Simulation summary

crystal, symmetry, system, functional, result
Cu₂BeSiTe₄, "I4̄2m, #121", hole transport, HSE06 + SOC, thermoelectric power (TEP) at 900 K with doping of 1e+18 per cubic centimetre 238 μV K⁻¹; thermoelectric power (TEP) at 900 K with doping of 1e+19 per cubic centimetre 376 μV K⁻¹; thermoelectric power (TEP) at 900 K with doping of 1e+20 per cubic centimetre 211 μV K⁻¹; thermoelectric power (TEP) at 900 K with doping of 1e+21 per cubic centimetre 91 μV K⁻¹
Cu₂CdSiTe₂S₂, "Fmm2, #42", -, HSE06 + SOC, carrier concentration n = p in the undoped material at 600 K 5.2e+14 per cm³; carrier concentration n = p in the undoped material at 900 K 4.9e+16 per cm³